Simulation summary

- wurtzite CoO(0001) with 5.7 bridging OH per nm² (a model of cobalt's native oxide) versus amorphous SiO2 with 4.1 OH per nm², initial uptake of tricarbonyl(trimethylenemethane)ruthenium after the inhibitor acetylacetone (enol) (100 Pa; a layer with a one-molecule gap in each cell wherever it stays), precursor at 10 Pa: transition-state theory on r²SCAN+rVV10 (no better than guessing on published processes) (remark: this method missed its lab check on sticking probabilities; first steps on ideal surfaces, not a film's selectivity; one patch of a glass that a learned potential made; the limits are for a further step that takes 1 s or no time; the reference surface relaxed to a lower form; the slab has a lower form; this approach missed its lab check on selectivity; uptake on oxidised Co may be too high) lower limit of the base-10 logarithm of the rate of uptake on oxidised Co relative to that on SiO₂ at 250 °C -1.0, lower limit of the base-10 logarithm of the rate of uptake on oxidised Co relative to that on SiO₂ at 350 °C -0.1, upper limit of log10 of the uptake rate on oxidised Co over that on SiO₂ at 250 °C 0.5, upper limit of log10 of the uptake rate on oxidised Co over that on SiO₂ at 350 °C 3.2